Calculated properties

Calculations on the C-Ca pair (C_{Al}–Ca_{Al}) in α-Al₂O₃ (charge -3, spin 1/2, about C1 symmetry, nucleus: O with 1 C at 1.41 Å, 2 Al at 1.85 to 1.92 Å and 1 Ca at 2.12 Å, 1.41 Å from the atom with the most spin) with r2SCAN on HSE06 geometries yield a quadrupole coupling eQVzz/h of ¹⁷O of -7.71 MHz and a net spin on the atom (in its Voronoi cell) of 0.061 electrons.